According to optB88-vdW, a neutral Ta vacancy in TaIrCu4 [F-43m] (24-atom cell) has an electronic density of states near the Fermi level (within about 0.4 eV) of 0.551 states/eV per atom. At the vdW-DF3-opt2 level, a neutral H interstitial in Sc8As3Te4S [R-3m] (32-atom cell) shows an electronic density of states near the Fermi level (within about 0.4 eV) of 0.459 states/eV per atom. At the r2SCAN+rVV10 level, the (11-20) face of trigonal Mo2Ru3Ni [P3m1] (film 6.8 angstroms in thickness) shows a specific surface energy of 3.2 J/m^2. According to HISS, orthorhombic Ba2SiO4 [Pnma] has a theoretical widest gap in the density of states around EF of 7.229 eV and a theoretical highest occupied to lowest unoccupied eigenvalue gap of 7.229 eV. At the vdW-DF2 level, orthorhombic SrCaCu4O6 [Pmm2] shows a reflectivity at 589 nm of 20.39 %, a refractive index n (λ = 589 nm) of 1.639, an Im(ñ) at 589 nm of 1.127, a refractive index n (λ = 193 nm) of 1.528 and an Im(ñ) at 193 nm of 1.077. According to DFT (PBEsol), neutral antisite Al on the Nb sublattice in hexagonal Nb2NiAl3 [P63/mmc] (calculated in a cell of 36 atoms) has an electronic density of states near the Fermi level (within about 0.4 eV) of 0.522 states/eV per atom. According to r2SCAN+rVV10, a 2D sheet of orthorhombic LiSnBr3 [Cmc21] (1-layer) has an EA of 3.5 eV. At the r2SCAN+rVV10 level, orthorhombic CrIr2Rh [Amm2] shows an electronic density of states near the Fermi level (within about 0.4 eV) of 0.893 states/eV per atom, a spin polarization near the Fermi level of 29.90 % and a max. atomic spin moment ms of 2.348 μ_B.